Q: What does DFT (LDA) give for rhombohedral In1 Pd1 (space group R$\bar{3}$m)?
A: The average volume per atom is 16.6 Å3/atom.